Relaxed structures from a DFT study of these cases:
- an O vacancy with added H near the interface of monoclinic HfO2(001) on amorphous SiO2
- an O vacancy near the interface of monoclinic HfO2(001) on amorphous SiO2

They can include metastable forms and reference structures, such as a clean host or a free molecule. Learned potentials proposed many of the starting structures, and made any amorphous part.

A periodic cell (HHf50O177Si39, net moment 1 μB), relaxed in r2SCAN:
267
Lattice="11.4649 0 0 0.1224 11.5557 0 0 0 26.6217" pbc="T T T"
O 10.49 1.816 0.098
O 0.509 4.069 0.053
O 2.879 8.633 0.081
O 7.933 8.827 0.103
O 3.445 11.313 0.079
O 1.17 6.718 0.206
O 6.156 4.158 0.295
O 2.775 2.289 0.501
O 9.633 5.302 0.516
O 0.588 9.299 0.502
O 7.454 0.243 0.617
O 5.459 7.007 0.747
Hf 5.678 11.401 0.683
Hf 3.549 6.776 0.951
Hf 9.993 9.011 0.969
Hf 0.777 2.229 1.216
Hf 7.76 4.488 1.239
Hf 9.123 0.782 1.398
Hf 4.728 3.189 1.378
Hf 2.406 10.092 1.54
Hf 0.128 5.577 1.58
O 3.613 4.894 1.746
Hf 6.824 7.983 1.674
O 1.189 0.307 1.764
O 8.311 2.684 1.802
O 5.856 9.724 1.882
O 10.632 7.351 1.997
O 5.476 1.444 2.356
O 10.132 10.686 2.392
O 0.915 3.769 2.538
O 7.748 6.163 2.46
O 3.291 8.352 2.559
O 10.816 1.745 2.735
O 8.615 8.667 2.72
O 6.296 4.019 2.817
O 1.677 6.269 2.818
O 3.859 10.966 2.766
O 3.547 2.853 3.222
O 10.325 5.114 3.226
O 8.144 0.558 3.281
O 1.248 9.734 3.265
O 5.888 7.58 3.491
Hf 0.218 0.002 3.648
Hf 7.149 2.296 3.683
Hf 2.625 4.619 3.694
Hf 9.499 6.972 3.71
Hf 4.84 9.353 3.741
Hf 3.978 1.054 4.02
Hf 1.776 7.932 4.125
Hf 8.673 10.302 4.094
Hf 10.865 3.353 4.151
Hf 6.323 5.689 4.169
O 1.941 0.789 4.399
O 8.86 3.041 4.5
O 4.325 5.395 4.47
O 6.659 10.031 4.452
O 11.232 7.555 4.565
O 5.871 1.318 5.028
O 10.555 10.553 5.042
O 1.316 3.64 5.094
O 8.227 5.933 5.112
O 3.652 8.253 5.151
O 11.155 1.472 5.331
O 4.378 10.729 5.341
O 6.607 3.787 5.379
O 2.07 6.084 5.416
O 8.958 8.392 5.375
O 3.601 2.05 5.896
O 1.369 8.978 5.915
O 8.286 11.306 5.92
O 10.506 4.39 5.957
O 5.965 6.6 6.048
Hf 1.598 1.742 6.279
Hf 8.486 4.062 6.343
Hf 10.86 8.624 6.345
Hf 6.286 10.967 6.291
Hf 3.934 6.366 6.376
Hf 9.912 0.42 6.705
Hf 5.323 2.755 6.707
Hf 3.114 9.657 6.738
Hf 0.781 5.071 6.785
Hf 7.709 7.351 6.787
O 2.147 11.451 7.035
O 8.98 2.241 7.125
O 4.373 4.541 7.131
O 6.733 9.136 7.102
O 11.334 6.869 7.244
O 10.891 10.282 7.645
O 6.22 1.056 7.65
O 1.661 3.36 7.703
O 8.585 5.661 7.763
O 4.014 7.966 7.758
O 0.109 1.297 7.938
O 4.791 10.528 7.927
O 7.025 3.634 7.984
O 2.455 5.927 8.046
O 9.363 8.198 8.043
O 8.829 0.082 8.514
O 4.287 2.441 8.531
O 2.011 9.304 8.504
O 11.165 4.719 8.622
O 6.672 7.043 8.675
Hf 7.92 1.88 8.897
Hf 5.679 8.819 8.938
Hf 1.099 11.122 8.873
Hf 3.339 4.222 8.973
Hf 10.249 6.527 9.082
Hf 4.715 0.609 9.28
Hf 0.177 2.901 9.361
Hf 7.113 5.217 9.424
Hf 9.392 9.84 9.364
Hf 2.496 7.568 9.46
O 2.721 0.256 9.661
O 7.41 9.523 9.748
O 9.651 2.435 9.863
O 5.105 4.906 9.855
O 0.538 7.109 9.953
O 6.604 0.85 10.248
O 11.273 10.133 10.214
O 2.038 3.19 10.291
O 8.978 5.382 10.385
O 4.437 7.754 10.377
O 0.475 1.003 10.521
O 7.343 3.306 10.519
O 5.16 10.247 10.509
O 2.845 5.622 10.646
O 9.706 7.925 10.757
O 4.33 1.644 11.057
O 2.118 8.86 11.114
O 8.981 10.979 11.133
O 11.271 3.871 11.252
Hf 2.324 1.223 11.524
O 6.732 6.143 11.505
Hf 9.228 3.638 11.568
Hf 4.726 5.939 11.633
Hf 7.079 10.469 11.614
Hf 0.116 8.283 11.746
Hf 10.646 0.011 11.823
Hf 6.138 2.213 11.783
Hf 3.873 9.479 11.885
Hf 1.571 4.606 12.021
O 3.065 11.16 12.339
Hf 8.411 7.036 12.406
O 7.566 8.787 12.422
O 5.029 3.892 12.491
O 1.472 6.923 12.607
O 11 9.885 12.742
O 9.659 1.659 12.816
O 2.56 2.918 12.829
O 7.22 0.689 12.875
O 7.627 3.095 13.028
O 4.046 7.719 12.978
O 0.77 0.702 13.088
O 9.381 4.944 13.062
O 5.471 10.525 13.094
O 10.475 7.088 13.233
O 3.299 5.414 13.285
Si 4.007 3.141 13.542
O 4.805 1.64 13.583
Si 8.256 1.73 13.642
O 0.507 4.8 13.65
Si 2.747 6.917 13.598
Si 10.604 5.571 13.938
Si 5.032 0.09 14.222
O 1.562 9.877 14.291
O 7.968 6.823 14.357
Si 0.816 11.364 14.445
H 10.88 11.279 14.871
O 3.86 3.506 15.069
O 2.392 7.486 15.072
O 3.893 11.145 15.052
O 8.196 1.718 15.266
O 6.128 0.289 15.382
O 10.4 5.267 15.521
Si 1.665 8.862 15.559
O 1.48 0.477 15.727
Si 8.104 7.377 15.847
O 9.04 8.723 15.868
O 0.173 8.594 16.048
Si 6.874 1.437 16.222
Si 2.891 11.221 16.301
O 5.994 2.803 16.422
O 6.655 7.729 16.442
Si 4.592 3.642 16.491
O 4.718 5.234 16.741
O 2.495 9.686 16.691
Si 10.293 8.915 16.893
O 8.733 6.372 17.003
Si 10.139 5.574 17.085
O 10.356 10.434 17.502
O 3.419 0.422 17.558
O 3.554 3.059 17.576
O 11.421 6.446 17.581
O 7.176 0.823 17.684
O 4.482 7.778 17.687
Si 6.023 8.319 17.79
O 6.369 9.892 17.812
Si 4.108 6.205 17.899
O 2.515 6.052 18.034
O 10.062 4.399 18.235
Si 3.096 1.765 18.411
Si 1.096 6.369 18.726
Si 7.036 11.098 18.669
O 1.525 1.797 18.763
Si 10.092 10.698 19.089
O 4.864 5.696 19.24
O 6.577 7.71 19.202
O 8.484 10.757 19.331
O 10.749 0.492 19.465
O 1.194 7.763 19.517
O 3.998 1.748 19.735
Si 10.73 4.332 19.748
O 0.638 5.195 19.735
O 5.94 11.364 19.824
Si 0.443 1.503 19.938
Si 6.06 6.427 20.041
O 10.743 9.521 20.003
O 11.112 2.859 20.244
O 7.3 5.434 20.291
Si 0.714 8.942 20.488
O 1.871 10.09 20.454
Si 4.852 0.768 20.684
O 9.744 4.912 20.889
O 1.248 0.954 21.248
O 5.89 1.679 21.511
Si 8.276 5.033 21.519
O 5.412 6.801 21.488
Si 2.258 11.185 21.603
O 3.859 11.504 21.563
O 5.198 4.159 21.98
O 0.571 8.446 22.029
O 7.739 3.607 22.135
Si 6.251 2.985 22.367
Si 5.005 5.665 22.566
O 8.246 6.215 22.652
O 1.769 10.545 23.032
O 3.516 5.793 23.111
Si 0.766 9.288 23.4
O 6.065 2.466 23.9
O 5.983 5.798 23.85
O 10.799 9.792 23.935
Si 7.364 6.597 23.977
O 10.126 0.674 24.316
O 7.068 8.154 24.256
O 11.206 2.97 24.413
O 1.702 4.634 24.375
O 8.29 10.371 24.48
O 3.536 1.417 24.579
Si 3.205 5.149 24.573
O 1.334 8.35 24.586
O 10.709 5.496 24.747
Si 9.816 10.734 24.787
Si 4.813 2.417 24.899
O 4.142 3.874 24.948
Si 0.312 4.339 25.063
Si 11.082 1.59 25.196
O 8.142 6.018 25.281
Si 7.264 9.4 25.289
O 1.123 1.056 25.649
O 3.439 6.208 25.711
O 5.942 10.204 25.71
Si 9.679 6.212 25.762
Si 2.755 1.082 25.965
O 10.135 7.721 25.992
Si 1.379 8.197 26.188
O 5.221 1.819 26.369
O 9.976 10.745 26.407

A periodic cell (HHf50O177Si39, charge +2, net moment 1 μB), relaxed in r2SCAN:
267
Lattice="11.4649 0 0 0.1224 11.5557 0 0 0 26.6217" pbc="T T T"
O 0.543 4.069 0.035
O 10.483 1.833 0.087
O 2.895 8.622 0.109
O 7.944 8.847 0.122
O 3.447 11.303 0.084
O 1.167 6.721 0.186
O 6.127 4.139 0.267
O 2.781 2.281 0.488
O 0.597 9.305 0.517
O 7.456 0.247 0.608
O 9.672 5.277 0.561
Hf 5.682 11.4 0.662
O 5.466 6.989 0.776
Hf 3.552 6.763 0.962
Hf 10.003 9.014 0.976
Hf 0.777 2.227 1.203
Hf 7.735 4.496 1.205
Hf 4.714 3.173 1.346
Hf 9.121 0.792 1.391
Hf 0.143 5.577 1.575
Hf 2.413 10.093 1.552
O 3.604 4.872 1.743
Hf 6.828 7.991 1.678
O 1.195 0.311 1.773
O 8.295 2.693 1.786
O 5.848 9.728 1.881
O 10.643 7.355 2.004
O 5.474 1.444 2.335
O 10.13 10.693 2.396
O 0.917 3.767 2.528
O 7.757 6.161 2.45
O 3.298 8.354 2.579
O 10.811 1.749 2.721
O 8.62 8.671 2.73
O 6.29 4.03 2.792
O 1.698 6.277 2.802
O 3.855 10.963 2.785
O 3.545 2.84 3.224
O 10.354 5.125 3.248
O 8.145 0.563 3.286
O 1.242 9.731 3.269
O 5.907 7.587 3.507
Hf 0.327 11.553 3.637
Hf 7.135 2.299 3.656
Hf 2.628 4.609 3.675
Hf 9.502 6.966 3.703
Hf 4.841 9.347 3.743
Hf 3.973 1.048 4.018
Hf 10.858 3.348 4.133
Hf 6.326 5.683 4.149
Hf 1.777 7.931 4.117
Hf 8.668 10.304 4.093
O 1.933 0.775 4.407
O 8.849 3.048 4.483
O 4.323 5.407 4.452
O 6.659 10.039 4.455
O 11.232 7.556 4.572
O 5.867 1.308 5.027
O 1.308 3.628 5.086
O 8.221 5.923 5.109
O 10.55 10.543 5.057
O 3.651 8.238 5.165
O 11.133 1.458 5.314
O 6.586 3.772 5.356
O 2.06 6.076 5.396
O 8.952 8.385 5.385
O 4.372 10.711 5.36
O 3.594 2.023 5.908
O 1.368 8.983 5.918
O 10.497 4.364 5.968
O 8.283 11.276 5.956
O 5.963 6.574 6.059
Hf 1.586 1.733 6.25
Hf 8.472 4.043 6.315
Hf 3.934 6.353 6.347
Hf 10.855 8.635 6.328
Hf 6.281 10.957 6.29
Hf 9.901 0.427 6.705
Hf 5.323 2.732 6.693
Hf 0.77 5.078 6.744
Hf 3.114 9.642 6.736
Hf 7.697 7.353 6.773
O 8.933 2.209 7.11
O 4.326 4.498 7.087
O 6.71 9.127 7.107
O 2.149 11.441 7.056
O 11.324 6.877 7.241
O 6.211 1.036 7.668
O 1.64 3.369 7.689
O 10.879 10.276 7.679
O 8.587 5.654 7.759
O 4.011 7.949 7.772
O 0.103 1.301 7.888
O 7.005 3.626 7.948
O 2.44 5.93 8.013
O 4.778 10.506 7.961
O 9.351 8.205 8.071
O 1.988 9.273 8.512
O 8.876 0.102 8.607
O 4.277 2.41 8.561
O 11.174 4.754 8.617
O 6.682 7.067 8.676
Hf 1.075 11.093 8.83
Hf 7.877 1.869 8.908
Hf 3.313 4.198 8.914
Hf 5.667 8.807 8.946
Hf 10.238 6.522 9.046
Hf 4.709 0.572 9.291
Hf 0.138 2.91 9.289
Hf 7.115 5.211 9.361
Hf 2.516 7.53 9.412
Hf 9.389 9.83 9.39
O 2.698 0.179 9.706
O 5.075 4.964 9.725
O 9.616 2.551 9.763
O 7.399 9.558 9.753
O 0.526 7.116 9.984
O 6.594 0.772 10.259
O 2.015 3.114 10.273
O 11.285 10.096 10.295
O 0.392 1.016 10.398
O 8.959 5.453 10.411
O 4.404 7.728 10.392
O 7.225 3.402 10.486
O 2.796 5.546 10.595
O 5.109 10.17 10.594
O 9.717 7.96 10.803
O 4.332 1.501 11.118
O 2.138 8.807 11.12
O 11.233 3.811 11.239
O 9.021 10.841 11.292
Hf 2.297 1.286 11.409
Hf 9.145 3.593 11.514
Hf 4.732 5.863 11.529
O 6.715 6.123 11.458
Hf 7.045 10.412 11.633
Hf 0.192 8.226 11.708
Hf 10.671 0.098 11.763
Hf 6.196 2.174 11.773
Hf 1.507 4.545 11.984
Hf 3.857 9.332 11.98
Hf 8.428 6.978 12.239
O 5.078 3.873 12.356
O 7.456 8.691 12.39
O 2.815 11.051 12.491
O 1.509 6.784 12.562
O 2.573 2.89 12.792
O 0.814 0.796 12.876
O 11.543 10.079 12.875
O 7.224 0.57 12.973
O 9.734 1.596 12.958
O 9.309 4.984 13.032
O 4.091 7.521 12.966
O 5.357 10.533 13.142
O 7.59 3.061 13.188
O 3.307 5.217 13.205
O 10.517 7.108 13.198
Si 4.02 3.251 13.451
Si 1.46 10.861 13.515
O 4.849 1.702 13.588
Si 8.258 1.657 13.554
Si 2.783 6.712 13.565
O 0.438 4.75 13.659
Si 10.558 5.575 13.884
O 2.146 9.259 13.904
Si 5.006 0.168 14.218
O 8.054 6.912 14.316
O 3.997 3.605 14.991
O 2.431 7.062 15.116
O 1.342 11.307 15.122
O 3.866 11.369 15.125
Si 1.828 8.554 15.347
O 6.168 0.266 15.371
O 8.261 1.616 15.356
O 9.032 9.204 15.434
O 10.29 5.351 15.518
Si 8.219 7.776 15.595
O 0.22 8.532 15.605
H 8.99 2.129 15.741
Si 2.629 11.031 16.08
Si 6.783 1.355 16.337
Si 10.333 8.883 16.364
O 6.031 2.76 16.453
Si 4.61 3.594 16.452
O 2.551 9.444 16.486
O 6.992 7.741 16.593
O 4.835 5.133 16.837
O 9.566 7.363 16.795
Si 10.432 5.885 17.019
O 2.649 0.33 17.407
O 3.502 2.892 17.368
O 0.391 6.485 17.451
O 10.5 9.918 17.546
O 4.673 7.694 17.637
O 7.18 0.792 17.773
O 6.366 9.917 17.809
Si 6.155 8.322 17.851
Si 4.311 6.141 17.986
Si 2.927 1.678 18.247
O 9.967 4.882 18.221
O 2.751 5.954 18.264
O 1.486 2.075 18.821
Si 1.297 6.319 18.801
Si 7.082 11.031 18.751
Si 10.192 10.515 19.043
O 10.842 0.369 19.157
O 8.584 10.638 19.223
O 4.06 1.403 19.336
O 5.12 5.708 19.302
O 6.687 7.817 19.297
O 1.286 7.703 19.601
Si 10.661 4.419 19.698
O 0.652 5.129 19.68
Si 0.319 1.534 19.801
O 10.803 2.822 19.901
O 6.062 11.262 19.973
O 10.797 9.44 20.073
Si 6.21 6.523 20.16
O 7.478 5.581 20.385
O 1.887 10.103 20.447
Si 4.83 0.74 20.584
Si 0.796 8.902 20.551
O 9.826 4.909 20.982
O 1.069 0.968 21.139
O 5.764 1.837 21.289
O 3.643 0.096 21.507
Si 8.353 5.031 21.629
O 5.495 6.896 21.563
Si 2.173 11.267 21.562
O 5.219 4.268 21.939
O 7.726 3.589 22.098
O 0.661 8.432 22.085
Si 6.199 3.025 22.283
Si 5.032 5.736 22.607
O 8.326 6.143 22.816
O 1.706 10.644 23
O 3.534 5.868 23.118
Si 0.78 9.338 23.427
O 5.979 2.406 23.769
O 5.995 5.786 23.903
O 10.787 9.788 23.927
Si 7.38 6.563 24.088
O 10.128 0.676 24.309
O 1.677 4.708 24.331
O 7.104 8.129 24.298
O 11.25 2.959 24.394
O 8.289 10.374 24.48
O 3.491 1.388 24.555
Si 3.196 5.164 24.554
O 1.382 8.43 24.61
Si 4.773 2.389 24.836
O 10.661 5.462 24.758
Si 9.815 10.739 24.788
O 4.112 3.854 24.856
Si 0.317 4.343 25.051
Si 11.085 1.59 25.192
Si 7.278 9.402 25.304
O 8.107 5.99 25.427
O 1.112 1.036 25.67
O 3.458 6.173 25.732
O 5.943 10.191 25.703
Si 9.683 6.191 25.813
Si 2.748 1.064 25.963
O 10.129 7.707 26.005
Si 1.395 8.211 26.205
O 5.212 1.808 26.307
O 9.986 10.748 26.406

A periodic cell (HHf50O177Si39, charge +1), relaxed in r2SCAN:
267
Lattice="11.4649 0 0 0.1224 11.5557 0 0 0 26.6217" pbc="T T T"
O 10.482 1.842 0.111
O 0.524 4.086 0.06
O 2.881 8.646 0.106
O 7.931 8.84 0.119
O 3.44 11.325 0.098
O 1.169 6.74 0.215
O 6.142 4.163 0.31
O 2.775 2.301 0.516
O 9.639 5.307 0.54
O 0.587 9.318 0.521
O 7.447 0.257 0.63
Hf 5.675 11.406 0.677
O 5.457 7.011 0.768
Hf 3.546 6.783 0.958
Hf 9.992 9.024 0.978
Hf 0.773 2.243 1.223
Hf 7.751 4.501 1.245
Hf 9.118 0.795 1.405
Hf 4.715 3.193 1.382
Hf 0.127 5.592 1.586
Hf 2.402 10.105 1.557
Hf 6.819 7.998 1.683
O 1.187 0.323 1.788
O 8.299 2.696 1.818
O 3.606 4.903 1.767
O 5.844 9.735 1.898
O 10.629 7.365 2.016
O 5.467 1.457 2.372
O 10.125 10.7 2.41
O 7.746 6.174 2.475
O 0.907 3.782 2.55
O 3.285 8.362 2.585
O 10.809 1.759 2.746
O 8.609 8.679 2.733
O 6.29 4.033 2.833
O 1.671 6.281 2.835
O 3.849 10.973 2.794
O 3.53 2.854 3.236
O 10.323 5.126 3.244
O 8.136 0.567 3.296
O 1.238 9.741 3.281
O 5.884 7.587 3.51
Hf 0.207 0.009 3.654
Hf 7.136 2.303 3.687
Hf 2.617 4.624 3.699
Hf 9.49 6.978 3.714
Hf 4.831 9.356 3.754
Hf 3.971 1.061 4.031
Hf 1.77 7.942 4.134
Hf 8.664 10.311 4.098
Hf 10.854 3.363 4.155
Hf 6.313 5.696 4.177
O 1.934 0.783 4.43
O 8.848 3.052 4.515
O 4.316 5.397 4.494
O 6.651 10.037 4.467
O 11.225 7.562 4.582
O 5.86 1.318 5.048
O 1.303 3.643 5.11
O 8.216 5.933 5.132
O 10.543 10.555 5.06
O 3.646 8.249 5.18
O 11.142 1.475 5.336
O 6.59 3.784 5.4
O 2.058 6.088 5.433
O 8.944 8.391 5.388
O 4.369 10.726 5.367
O 3.591 2.063 5.913
O 1.362 8.997 5.931
O 8.275 11.304 5.94
O 10.495 4.391 5.979
O 5.955 6.595 6.073
Hf 1.588 1.749 6.28
Hf 8.473 4.066 6.349
Hf 10.849 8.631 6.343
Hf 6.28 10.961 6.299
Hf 3.926 6.368 6.383
Hf 9.901 0.427 6.705
Hf 5.315 2.747 6.72
Hf 0.767 5.082 6.786
Hf 7.7 7.349 6.794
Hf 3.107 9.657 6.754
O 8.965 2.244 7.138
O 6.708 9.123 7.116
O 2.166 11.467 7.086
O 4.363 4.535 7.158
O 11.319 6.876 7.256
O 6.21 1.052 7.673
O 1.647 3.375 7.724
O 10.886 10.289 7.663
O 8.577 5.662 7.793
O 4.005 7.965 7.794
O 0.099 1.306 7.927
O 7.012 3.633 8.008
O 9.347 8.206 8.048
O 4.785 10.522 7.956
O 2.448 5.944 8.059
O 8.833 0.092 8.532
O 1.994 9.293 8.524
O 4.256 2.41 8.564
O 11.16 4.739 8.649
O 6.657 7.034 8.709
Hf 7.907 1.879 8.903
Hf 1.072 11.11 8.868
Hf 3.325 4.218 8.961
Hf 5.666 8.805 8.951
Hf 10.238 6.541 9.085
Hf 4.723 0.584 9.294
Hf 0.135 2.905 9.346
Hf 7.109 5.207 9.442
Hf 9.38 9.84 9.36
Hf 2.488 7.566 9.469
O 7.39 9.545 9.73
O 2.723 0.156 9.76
O 9.631 2.463 9.867
O 5.097 4.882 9.871
O 0.536 7.152 9.952
O 11.26 10.12 10.236
O 6.59 0.829 10.264
O 2.033 3.126 10.306
O 8.969 5.393 10.428
O 4.407 7.745 10.449
O 0.435 1.005 10.466
O 7.332 3.288 10.549
O 5.125 10.214 10.547
O 2.823 5.571 10.632
O 9.694 7.938 10.751
O 4.324 1.571 11.11
O 8.967 10.967 11.138
O 2.125 8.956 11.155
O 11.275 3.847 11.274
Hf 2.293 1.314 11.403
O 6.711 6.104 11.541
Hf 9.228 3.645 11.599
Hf 4.715 5.885 11.638
Hf 7.074 10.452 11.605
Hf 0.1 8.3 11.744
Hf 6.156 2.185 11.813
Hf 10.741 11.553 11.828
Hf 3.876 9.425 11.94
Hf 1.562 4.596 12.053
Hf 8.411 7.019 12.394
O 7.538 8.754 12.38
O 5.015 3.807 12.513
O 1.487 6.901 12.53
O 3.058 11.246 12.663
O 9.674 1.641 12.838
O 11 9.898 12.783
O 7.232 0.673 12.905
O 2.554 2.878 12.852
O 0.792 0.677 12.953
O 4.023 7.714 13.034
O 7.639 3.076 13.05
O 9.389 4.944 13.105
O 5.495 10.495 13.073
O 10.493 7.099 13.185
O 3.295 5.395 13.257
Si 4.01 3.042 13.571
Si 2.711 6.875 13.59
O 4.776 1.537 13.683
Si 8.276 1.716 13.673
O 0.507 4.827 13.674
Si 1.844 11.223 13.793
Si 10.608 5.615 13.959
O 1.8 9.596 14.02
Si 5.25 11.544 14.283
O 8.053 6.901 14.363
O 3.89 3.528 15.059
O 2.246 7.321 15.08
H 10.435 10.991 15.136
O 4.145 10.767 15.173
O 1.812 0.305 15.288
O 8.241 1.716 15.298
O 6.234 0.241 15.406
Si 1.557 8.753 15.427
O 10.433 5.432 15.554
O 8.847 9.094 15.609
O 11.448 8.702 15.686
Si 8.152 7.625 15.787
Si 10.252 9.791 15.959
Si 6.929 1.41 16.265
Si 2.978 11.027 16.253
O 6 2.742 16.433
O 6.681 7.798 16.406
Si 4.602 3.588 16.497
O 2.309 9.588 16.602
O 4.763 5.162 16.796
O 8.958 6.861 16.995
Si 10.233 5.88 17.095
O 3.347 0.296 17.517
O 3.521 2.944 17.5
O 10.335 10.256 17.493
O 0.092 6.672 17.604
O 7.22 0.794 17.727
O 4.505 7.735 17.659
Si 6.029 8.321 17.775
O 6.302 9.908 17.826
Si 4.155 6.164 17.928
O 2.57 5.986 18.067
O 10.024 4.684 18.205
Si 3.053 1.668 18.352
O 1.48 1.691 18.67
Si 7.039 11.059 18.704
Si 1.182 6.397 18.769
Si 10.091 10.548 19.056
O 6.603 7.716 19.18
O 4.914 5.696 19.276
O 8.484 10.629 19.313
O 10.733 0.361 19.436
O 1.385 7.725 19.646
O 3.977 1.667 19.653
Si 10.704 4.384 19.681
O 0.64 5.199 19.707
Si 0.373 1.462 19.843
O 10.769 9.364 19.932
O 5.967 11.349 19.878
O 11.015 2.835 19.978
Si 6.105 6.452 20.06
O 7.353 5.473 20.31
Si 0.756 8.918 20.51
O 1.832 10.14 20.459
Si 4.83 0.764 20.678
O 9.774 4.87 20.914
O 1.188 1.014 21.192
O 5.836 1.727 21.478
Si 8.306 5.025 21.541
O 5.455 6.84 21.503
Si 2.202 11.253 21.595
O 3.811 11.553 21.57
O 5.201 4.202 21.979
O 7.731 3.604 22.133
O 0.577 8.48 22.062
Si 6.232 3.007 22.357
Si 5.021 5.704 22.573
O 8.282 6.193 22.691
O 1.71 10.629 23.032
O 3.531 5.835 23.12
Si 0.755 9.34 23.419
O 6.043 2.467 23.884
O 5.993 5.814 23.864
Si 7.382 6.595 23.996
O 10.778 9.806 23.963
O 10.118 0.696 24.334
O 7.099 8.158 24.265
O 11.221 2.986 24.421
O 1.703 4.67 24.37
O 8.275 10.402 24.504
O 3.519 1.427 24.589
Si 3.211 5.17 24.57
O 1.347 8.413 24.605
O 10.706 5.506 24.765
Si 9.803 10.759 24.807
Si 4.801 2.425 24.895
O 4.136 3.886 24.946
Si 0.322 4.358 25.069
Si 11.079 1.611 25.209
O 8.137 6.02 25.319
Si 7.265 9.406 25.298
O 1.115 1.072 25.681
O 3.443 6.215 25.725
O 5.934 10.195 25.722
Si 9.679 6.217 25.784
Si 2.75 1.094 25.98
O 10.133 7.728 26.014
Si 1.381 8.223 26.201
O 5.214 1.826 26.368
O 9.967 10.768 26.429
